{"compound": "α-Gd(10-10) surface", "system": "terminated by Gd over Gd", "method": "r2SCAN", "mean tensile surface stress (τ11 + τ22)/2 [N/m]": 0.3}
{"compound": "Ag2Ga2SeS3", "space_group": "C2", "system": "Se vacancy", "method": "DD-RSH-CAM", "E(0/2+) - E_VBM [eV]": 1.26, "E_CBM - E(0/2+) [eV]": 1.28, "E(−/0) - E_VBM [eV]": 1.89, "E_CBM - E(−/0) [eV]": 0.65, "E(2−/−) - E_VBM [eV]": 2.36, "E_CBM - E(2−/−) [eV]": 0.18}
{"compound": "Al2Mo3O12", "space_group": "Pbcn", "system": "Si on Al's site", "method": "r2SCAN with HSE06 band edges", "remark": "further charges may be stable", "zero-phonon line energy E_ZPL for capture of a hole by the defect with charge 0 [eV]": 3.66, "relaxation energy E_rel (hole capture, initial charge 0) [eV]": 1.04, "mean phonon energy of the q → q + 1 hole-capture transition with q = 0 [meV]": 98, "lower bound on the electron–phonon coupling strength (Huang–Rhys S) for hole capture at defect charge 0": 10.6, "classical barrier for nonradiative hole capture in charge state 0 [eV]": 1.66, "peak emission energy Eem for hole capture at charge 0 (if radiative) [eV]": 2.62}
{"compound": "Bi3InMo2O12", "space_group": "C2/c", "system": "N replacing O, site 8f at 0.09 0.48 0.09", "method": "r2SCAN with HSE06 band edges", "PL band width W(300 K) for electron capture by the 0 state [eV]": 0.52}
{"compound": "zinc blende Si0.5Ge0.5", "system": "O in an interstitial position complexed with a missing Ge atom, an ordered alloy", "method": "r2SCAN", "remark": "v_Ge–O_i can rearrange into a lower defect; v_Ge(0) can rearrange into a lower defect", "pair binding energy for (v_Ge–O_i)^0 from v_Ge^0 + O_i^0 (positive if bound) [eV]": 2.51}
{"compound": "Cs2LiVO4(010) surface", "space_group": "Cmc21", "system": "terminated by Cs over Cs and O", "method": "r2SCAN", "displacement of surface cesium atoms away from the middle of the slab [Å]": -0.08}
{"compound": "Lu0.75Zr0.25Ge2", "space_group": "Cmcm", "system": "random solid solution", "method": "r2SCAN", "volume [Å3/atom]": 19.4}
{"compound": "Al2O3", "system": "Ru migration by the interstitial mechanism, corundum, charge +1, unpaired electrons: 1", "method": "r2SCAN", "remark": "this method missed its lab check", "activation energy for migration in the (0 0 1) plane [eV]": 2.81}